Within r2SCAN, Al2RuSe4 (#74) (spin-unpolarized) is found to have an enthalpy of formation of -0.74 eV atom⁻¹.
Within vdW-DF-cx, Ag2CuNbSe4 (I-4) is found to have an enthalpy of formation of -0.24 eV atom⁻¹.
Within r2SCAN, Ba3Au2H8 (#139) is found to have an enthalpy of formation of -0.44 eV atom⁻¹.
Within r2SCAN, ZnMoN2 (P63mc) is found to have an enthalpy of formation of -0.43 eV atom⁻¹.
Within r2SCAN, PdSb2O6 (#136) is found to have an enthalpy of formation of -1.23 eV atom⁻¹.
Within r2SCAN, RaWO4 (#125) (spin-unpolarized) is found to have an enthalpy of formation of -2.78 eV atom⁻¹.
FeCoBe4 (#216) was studied in r2SCAN, where its enthalpy of formation equals -0.23 eV atom⁻¹.
Within r2SCAN, Bi2HBO5 (#8) is found to have an enthalpy of formation of -1.59 eV atom⁻¹.
Within r2SCAN+U, SrMn4O8 (#2) is found to have an enthalpy of formation of -2.02 eV atom⁻¹.
Measurements on AuIn2 (Fm-3m) find a formation enthalpy of -18 kcal/mol (298.15 K). Within r2SCAN, AuIn2 (#11) is found to have an enthalpy of formation of -0.20 eV atom⁻¹.
Within r2SCAN, PdCrO4 (Imma) is found to have an enthalpy of formation of -1.26 eV atom⁻¹.
ScBe5 (#191) was studied in r2SCAN, where its enthalpy of formation equals -0.21 eV atom⁻¹.
Within HSE06+D3, TlSbS2 (thallium antimony sulfide) (#15) is found to have an enthalpy of formation of -0.35 eV atom⁻¹.
Li4Mg2P2Te (P3m1) was studied in r2SCANh, where its enthalpy of formation equals -0.98 eV atom⁻¹.
Eu2AlSiO6 (#139) was studied in r2SCAN, where its enthalpy of formation equals -3.27 eV atom⁻¹.
PbCrF4 (#127) was studied in r2SCAN+U, where its enthalpy of formation equals -2.63 eV atom⁻¹.